DFT results

1. ZrSi2 [Cmcm, orthorhombic], one He atom captured by the Si monovacancy, the lowest of the inequivalent Si sites: RPBE on rescaled r2SCAN geometries (remark: not checked against measurements) log₁₀ c_v for 50% He trapping at 100 °C (c_v in vacancies per host atom) -24.8, log₁₀ c_v for 50% He trapping at 400 °C (c_v in vacancies per host atom) -14.3, log₁₀ c_v for 50% He trapping at 800 °C (c_v in vacancies per host atom) -9.5
2. MoN [Pnma, orthorhombic], one He atom captured by the Mo monovacancy: PBEsol on rescaled r2SCAN geometries (remark: not checked against measurements) log₁₀ c_v for 50% He trapping at 100 °C (c_v in vacancies per host atom) -50.2, log₁₀ c_v for 50% He trapping at 400 °C (c_v in vacancies per host atom) -28.1, log₁₀ c_v for 50% He trapping at 800 °C (c_v in vacancies per host atom) -17.9